Computed values

- pristine W(110), reaction MoO2Cl2 → MoO2Cl* + Cl* at a full inhibitor layer of butanethiol (bound by BuSH → C4H9* + S* + ½ H2; 2.7 per nm²), less one molecule per cell,, at a gas pressure of 10 Pa, in a 1.48 nm² simulation cell: transition-state theory on rev-vdW-DF2//r²SCAN+rVV10 (remark: not checked against measurements; an upper limit; with estimated vibrations) log10 of the reactive sticking coefficient at 400 °C 0.0
- amorphous HfO2 surface with an OH density of 6.7 nm⁻², reaction OH* + nPrCOOH → C4H7O2* + H2O (nPrCOOH = butanoic acid), at a gas pressure of 10 Pa, in a 1.19 nm² simulation cell: transition-state theory on ωB97M-V//r²SCAN+rVV10 (remark: r2SCAN+rVV10 missed its lab check on sticking probabilities; an upper limit; no saddle was found; one patch of a glass that a learned potential made; with estimated vibrations) log10 of the reactive sticking coefficient at 250 °C 0.0
- clean TiN(100) surface, reaction [CH3O]* + Ru(EtCp)2 → EtCp* + [CH3O]Ru(EtCp) (Ru(EtCp)2 = bis(ethylcyclopentadienyl)ruthenium) at a full inhibitor layer of trimethoxy(phenyl)silane (bound by SiPh(OMe)3 → SiC8H11O2* + CH3O*; 1.1 per nm²), at a gas pressure of 10 Pa, in a 1.78 nm² simulation cell: transition-state theory on rev-vdW-DF2//r²SCAN+rVV10 (remark: not checked against measurements; no saddle was found; the products lie above the transition state; with estimated vibrations) log10 of the reactive sticking coefficient at 250 °C -34.8
- gas-phase ligand exchange Si(CH3)3(N(CH3)2) + Al(CH3)3 → Si(CH3)4 + Al(N(CH3)2)(CH3)2: transition-state theory with Eckart tunneling on ωB97M-V//ωB97X-D3(BJ) (remark: not checked against measurements) log10(k∞/k_coll) at 100 °C -17.3, log10(k∞/k_coll) at 200 °C -15.3, log10(k∞/k_coll) at 300 °C -14.0, log10(k∞/k_coll) at 400 °C -13.0
- m-ZrO2(-111) hydroxylated with 4.5 bridging OH nm⁻², reaction O-H* + Mo(NMe2)4 → O-Mo(NMe2)3* + HNMe2 (Mo(NMe2)4 = tetrakis(dimethylamido)molybdenum), at a gas pressure of 10 Pa, in a 1.33 nm² simulation cell: transition-state theory on r²SCAN+rVV10 (remark: this method missed its lab check on sticking probabilities; a lower path may exist; its electronic state is in doubt) log10 of the reactive sticking coefficient at 250 °C -1.1
- pristine Ru(0001), reaction SiH(NMe2)3 → Si(NMe2)3* + H* (SiH(NMe2)3 = tris(dimethylamino)silane) at a full inhibitor layer of (dimethylamino)trimethylsilane (bound by SiMe3(NMe2) → SiC5H14N* + ½ H2; 1.9 per nm²), less one molecule per cell,, at a gas pressure of 10 Pa, in a 1.57 nm² simulation cell: transition-state theory on optB88-vdW//r²SCAN+rVV10 (remark: not checked against measurements; with estimated vibrations) log10 of the reactive sticking coefficient at 250 °C 0.0
- Cu2O(100) with 5.6 bridging OH per nm² (a model of copper's native oxide), reaction O-H* + TiCl4 → O-TiCl3* + HCl, 1.43 nm² cell, gas at 10 Pa: transition-state theory on rev-vdW-DF2//r²SCAN+rVV10 (remark: this method missed its lab check on sticking probabilities; with estimated vibrations) log10 of the reactive sticking coefficient at 250 °C -0.6
- gas-phase ligand-exchange reaction TaF5 + SiH2Cl2 → TaClF4 + SiH2ClF: transition-state theory with Eckart tunneling on ωB97M-V//ωB97X-D3(BJ) (remark: not checked against measurements) log10(k∞/k_coll) at 100 °C -9.5, log10(k∞/k_coll) at 200 °C -8.6, log10(k∞/k_coll) at 300 °C -8.0, log10(k∞/k_coll) at 400 °C -7.6
- bare Mo(110), reaction MoCl5 → MoCl4* + Cl* at a full inhibitor layer of trimethoxy(phenyl)silane (bound by SiPh(OMe)3 → SiC9H13O3* + ½ H2; 1.3 per nm²), less one molecule per cell,, 1.54 nm² cell, gas at 10 Pa: transition-state theory on rev-vdW-DF2//r²SCAN+rVV10 (remark: not checked against measurements; an upper limit; with estimated vibrations) log10 of the reactive sticking coefficient at 400 °C 0.0
- the gas-phase silylation ScCp2Cl + SiH4 → Sc(SiH3)Cp2 + HCl: transition-state theory with Eckart tunneling on ωB97M-V//ωB97X-D3(BJ) (remark: not checked against measurements) log10(k∞/k_coll) at 100 °C -27.6, log10(k∞/k_coll) at 200 °C -22.1, log10(k∞/k_coll) at 300 °C -18.8, log10(k∞/k_coll) at 400 °C -16.5
- amorphous SiO2 surface with an OH density of 4.1 nm⁻², reaction [C2H3O2]* + Mo(C6H6)2 → [C2H3O2]Mo(C6H6)* + C6H6 at a full inhibitor layer of acetic acid (bound by AcOH + OH* → C2H3O2* + H2O; 3.4 per nm²), at a gas pressure of 10 Pa, in a 1.45 nm² simulation cell: transition-state theory on optB88-vdW//r²SCAN+rVV10 (remark: not checked against measurements; a structure isn't fully relaxed; from a constrained structure, not a true saddle; one patch of a glass that a learned potential made; the slab has a lower form; with estimated vibrations) log10 of the reactive sticking coefficient at 250 °C -14.0
- the gas-phase oxidative addition Mo(CH2CHCH2)Cp(CO) + CH3CH2I → Mo(CH2CHCH2)(C2H5)CpI(CO): transition-state theory with Eckart tunneling on ωB97M-V//ωB97X-D3(BJ) (remark: this method missed its lab check on rates; may be far slower at low pressure; backside and radical paths weren't searched) log10(k∞/k_coll) at 100 °C -16.8, log10(k∞/k_coll) at 200 °C -14.7, log10(k∞/k_coll) at 300 °C -13.2, log10(k∞/k_coll) at 400 °C -12.2
- the gas-phase abstraction Ru(PhEt)(chd) + OH → Ru(cyclo[C(CH2CH2)CHCHCHCHCH])(chd) + H2O, PhEt: ethylbenzene, chd: 1,3-cyclohexadiene: transition-state theory with Eckart tunneling on ωB97M-V//ωB97X-D3(BJ) (remark: not checked against measurements; overstated, as the saddle lies below the reactants) log10(k∞/k_coll) at 100 °C -3.9, log10(k∞/k_coll) at 200 °C -4.0, log10(k∞/k_coll) at 300 °C -4.1, log10(k∞/k_coll) at 400 °C -4.1
- gas-phase reaction MoOF4 + SiCl(OSiH3)3 → Mo(OSi(OSiH3)3)ClF4, second reactant: a molecular model of a chloride; surface modeled: silica: transition-state theory with Eckart tunneling on ωB97M-V//ωB97X-D3(BJ) (remark: not checked against measurements) log10(k∞/k_coll) at 100 °C -24.3, log10(k∞/k_coll) at 200 °C -20.7, log10(k∞/k_coll) at 300 °C -18.3, log10(k∞/k_coll) at 400 °C -16.6
- amorphous Si2N2O functionalized with NH2 at 1.7/nm², OH at 3.4/nm² and NH at 3.4/nm², reaction O-H* + Hf(NMe2)4 → O-Hf(NMe2)3* + HNMe2 (with further changes of bonds; Hf(NMe2)4 = tetrakis(dimethylamido)hafnium), at a gas pressure of 10 Pa, in a 1.18 nm² simulation cell: transition-state theory on rev-vdW-DF2//r²SCAN+rVV10 (remark: this method missed its lab check on sticking probabilities; its edge-sharing tetrahedra may be unusually reactive; one patch of a glass that a learned potential made; the slab has a lower form; with estimated vibrations) log10 of the reactive sticking coefficient at 250 °C -4.5
- amorphous MoO3 with 4.1 OH per nm² (a model of molybdenum's native oxide), reaction O-H* + Hf(OiPr)4 → O-Hf(OiPr)3* + iPrOH (Hf(OiPr)4 = tetraisopropoxohafnium), 1.46 nm² cell, gas at 10 Pa: transition-state theory on optB88-vdW//r²SCAN+rVV10 (remark: r2SCAN+rVV10 missed its lab check on sticking probabilities; an upper limit; no saddle was found; one patch of a glass that a learned potential made; with estimated vibrations) log10 of the reactive sticking coefficient at 250 °C 0.0
- gas-phase reaction Hf(CH3O)3Cp + cyclo[CH2SiH2CH2SiH2] → Hf(CH2SiH2CH2SiH2(cyclo[CHCHCHCHCH]))(CH3O)3, second reactant: a molecular model of a carbosilane ring of two Si; surface modeled: a low-k organosilicate: transition-state theory with Eckart tunneling on ωB97M-V//ωB97X-D3(BJ) (remark: not checked against measurements; another of the model's groups binds in the highest saddle, which may lie too low) log10(k∞/k_coll) at 100 °C -32.2, log10(k∞/k_coll) at 200 °C -26.8, log10(k∞/k_coll) at 300 °C -23.3, log10(k∞/k_coll) at 400 °C -20.8
- vapor-phase conversion of CuCl into CuH(SiHCl2)Cl via SiH2Cl2 oxidative addition: transition-state theory with Eckart tunneling on ωB97M-V//ωB97X-D3(BJ) (remark: this method missed its lab check on rates; part of the path wasn't followed, so the barrier may be higher; needs a change of spin, so may be far slower; may be far slower at low pressure; a path in another spin may be far faster) decadic logarithm of the limiting high-pressure reaction probability per collision for the S = 1 pathway at 100 °C -41.4, decadic logarithm of the limiting high-pressure reaction probability per collision for the S = 1 pathway at 200 °C -33.5, decadic logarithm of the limiting high-pressure reaction probability per collision for the S = 1 pathway at 300 °C -28.4, decadic logarithm of the limiting high-pressure reaction probability per collision for the S = 1 pathway at 400 °C -24.7
- gas-phase oxygen transfer MoCp2 + N2O → MoOCp2 + N2: transition-state theory with Eckart tunneling on ωB97M-V//ωB97X-D3(BJ) (remark: this method missed its lab check on rates; spin-contaminated; needs a change of spin, so may be far slower; overstated, as the saddle lies below the reactants) log₁₀ reaction probability per collision (100 °C, singlet surface, high-pressure limit) -1.0, log₁₀ reaction probability per collision (200 °C, singlet surface, high-pressure limit) -1.9, log₁₀ reaction probability per collision (300 °C, singlet surface, high-pressure limit) -2.5, log₁₀ reaction probability per collision (400 °C, singlet surface, high-pressure limit) -2.8
- bare C54-TiSi2(001) slab, reaction MoF6 → MoF5* + F* (with further changes of bonds), at a gas pressure of 10 Pa, in a 1.57 nm² simulation cell: transition-state theory on r²SCAN+rVV10 (remark: this method missed its lab check on sticking probabilities; a lower, reacted state exists; an upper limit; no saddle was found; the slab has a lower form) log10 of the reactive sticking coefficient at 250 °C 0.0
- gas-phase ligand-exchange reaction WO2Cl2 + Zn(C2H5)2 → WO2(C2H5)Cl + Zn(C2H5)Cl: transition-state theory with Eckart tunneling on ωB97M-V//ωB97X-D3(BJ) (remark: not checked against measurements; overstated, as the saddle lies below the reactants) log10(k∞/k_coll) at 100 °C -6.3, log10(k∞/k_coll) at 200 °C -6.3, log10(k∞/k_coll) at 300 °C -6.4, log10(k∞/k_coll) at 400 °C -6.4
- protolytic elimination of HF from RuOF4 + HCl to form RuOClF3 in the gas phase: transition-state theory with Eckart tunneling on ωB97M-V//ωB97X-D3(BJ) (remark: this method missed its lab check on rates; part of the path wasn't followed, so the barrier may be higher) log10(k∞/k_coll) at 100 °C -9.9, log10(k∞/k_coll) at 200 °C -8.6, log10(k∞/k_coll) at 300 °C -7.7, log10(k∞/k_coll) at 400 °C -7.1
- gas-phase oxidative addition RhCp + NH3 → RhH(NH2)Cp: transition-state theory with Eckart tunneling on ωB97M-V//ωB97X-D3(BJ) (remark: this method missed its lab check on rates; needs a change of spin, so may be far slower; may be far slower at low pressure) decadic logarithm of the limiting high-pressure reaction probability per collision for the S = 1 pathway at 100 °C -7.3, decadic logarithm of the limiting high-pressure reaction probability per collision for the S = 1 pathway at 200 °C -6.5, decadic logarithm of the limiting high-pressure reaction probability per collision for the S = 1 pathway at 300 °C -5.9, decadic logarithm of the limiting high-pressure reaction probability per collision for the S = 1 pathway at 400 °C -5.5
- amorphous Al2O3 surface with an OH density of 7.2 nm⁻², reaction OH* + benzotriazole → C6H4N3* + H2O, at a gas pressure of 10 Pa, in a 1.11 nm² simulation cell: transition-state theory on optB88-vdW//r²SCAN+rVV10 (remark: r2SCAN+rVV10 missed its lab check on sticking probabilities; a higher saddle may lie on the way; one patch of a glass that a learned potential made; other bonds change too; the slab has a lower form) log10 of the reactive sticking coefficient at 250 °C -1.0
- amorphous Si3N4 with 4.3 NH2 and 4.3 NH per nm², reaction N-H* + MoCl5 → N-MoCl4* + HCl, 1.16 nm² cell, gas at 10 Pa: transition-state theory on optB88-vdW//r²SCAN+rVV10 (remark: r2SCAN+rVV10 missed its lab check on sticking probabilities; its edge-sharing tetrahedra may be unusually reactive; one patch of a glass that a learned potential made; the slab has a lower form) log10 of the reactive sticking coefficient at 250 °C 0.0
- amorphous TiO2 surface with an OH density of 4.1 nm⁻², reaction C4H10O3P* + H2 → BuPO3H2 + H* at a full inhibitor layer of butylphosphonic acid (bound by BuPO3H2 + OH* → PC4H10O3* + H2O; 3.4 per nm²), at a gas pressure of 10 Pa, in a 1.46 nm² simulation cell: transition-state theory on HSE06-D3(BJ)//r²SCAN+rVV10 (remark: r2SCAN+rVV10 missed its lab check on layers' densities and losses; a lower path may exist; no saddle was found; one patch of a glass that a learned potential made) log10 of the reactive sticking coefficient at 250 °C -27.2
- amorphous Ta2O5 with 4.7 OH per nm², reaction [C2H5O]* + MoO2Cl2 → Cl* + [C2H5O]MoO2Cl at a full inhibitor layer of ethanol (bound by EtOH + OH* → C2H5O* + H2O; 4.7 per nm²), less one molecule per cell,, 1.27 nm² cell, gas at 10 Pa: transition-state theory on optB88-vdW//r²SCAN+rVV10 (remark: not checked against measurements; no saddle was found; one patch of a glass that a learned potential made; the products lie above the transition state; the slab has a lower form; with estimated vibrations) log10 of the reactive sticking coefficient at 400 °C -0.4
- the gas-phase abstraction RhCl3 + H → RhCl2 + HCl: transition-state theory with Eckart tunneling on ωB97M-V//ωB97X-D3(BJ) (remark: not checked against measurements; in ωB97M-V at 300 °C it's limited by collisions, so only an upper bound; a ground state's spin is unsure; needs a change of spin, so may be far slower; overstated, as the saddle lies below the reactants) log10 of the reaction probability per collision (100 °C, doublet path, high-pressure limit) 0.0, log10 of the reaction probability per collision (200 °C, doublet path, high-pressure limit) 0.0, log10 of the reaction probability per collision (300 °C, doublet path, high-pressure limit) 0.0, log10 of the reaction probability per collision (400 °C, doublet path, high-pressure limit) 0.0
- clean Si(100)-p(2×2) with buckled dimers, reaction PCl3 → PCl2* + Cl*, at a gas pressure of 10 Pa, in a 1.18 nm² simulation cell: transition-state theory on rev-vdW-DF2//r²SCAN+rVV10 (remark: this method missed its lab check on sticking probabilities; an upper limit; no saddle was found) log10 of the reactive sticking coefficient at 250 °C 0.0